Simulation summary

Formula; Symmetry; Case; Functional; Result
Ac1 Rh2 Sn2; P4/nmm; -; DFT-r2SCAN; B_0 113 GPa
niter (potassium nitrate); -; (201) slab; r²SCAN+rVV10; specific surface energy 0.25 J/m²
In5 Rh2; C2/m; -; r²SCAN, from the optical spectrum; Drude plasma energy ħω_p 4.11 eV
Cr2 Fe1 Se4(001) slab; C2/m; -; DFT-r2SCAN; ionization energy 5.21 eV